compound; symmetry; functional; theoretical density [g/cm^3]; mean nearest-neighbour distance [Å]; lattice parameter along the a axis [Å]; c lattice constant [Å]; average Pd-site bond length (first coordination sphere) [Å]
SnPd2Mg4Ge; P-6m2; DFT-r2SCAN; 5.528; 2.712; 4.511; 8.546; 2.787